Computed values

cubic VCo intermetallic (Pm-3m, No. 221) by DFT (PBEsol) => total magnetic moment per atom 0.9 μB/atom
orthorhombic gadolinium copper oxide (GdCuO₃) (Pnma, No. 62) by DFT (r2SCAN) => total magnetic moment per atom 1.4 μB/atom
monoclinic silver manganese bromide (AgMnBr₃) (C2/m, No. 12), (110) surface plane, d_slab = 11.5 Å by DFT (PBEsol) => total magnetic moment per atom 1.0 μB/atom
Co3Ag2Cu2 (I4mm), (100) surface, 6.6 Å film by BLYP => total magnetic moment per atom 0.7 μB/atom
tetragonal Pd₃NiCu₂ intermetallic (P4/mmm, No. 123) by DFT (r2SCAN) => total magnetic moment per atom 0.2 μB/atom
Mn₃Sn₂ intermetallic, (10-11)-oriented film, around 9 Å in thickness by hybrid DFT (HSE06) (remark: not the ground state; doubtful: the result may owe much to the strain of another method's geometry) => total magnetic moment per atom 2.1 μB/atom
orthorhombic Fe₃Ni₄Pd intermetallic (Cmmm, No. 65) by WC => total magnetic moment per atom 1.4 μB/atom
ZrCo2Ni4 (I4/mmm) by DFT (PBEsol) => total magnetic moment per atom 0.5 μB/atom
tetragonal Ir₂CoZn intermetallic (I-4m2, No. 119), (100) surface plane, d_slab = 3.7 Å by DFT (LDA) => total magnetic moment per atom 0.3 μB/atom
hexagonal Co₃PdNi₂ intermetallic (P-6m2, No. 187), (11-20) surface plane, d_slab = 5.1 Å by DFT (r2SCAN) => total magnetic moment per atom 1.3 μB/atom
tetragonal Pt₄NiAg intermetallic (P4/mmm, No. 123), (101) surface plane, d_slab = 10.7 Å by hybrid DFT (HSE06) => total magnetic moment per atom 0.3 μB/atom
tetragonal Co₂Ni intermetallic (I4₁/amd, No. 141), (001) surface plane, d_slab = 20.7 Å by hybrid DFT (HSE06) (remark: doubtful: the run may have ended in a false, metastable or unconverged electronic or spin state) => total magnetic moment per atom 1.6 μB/atom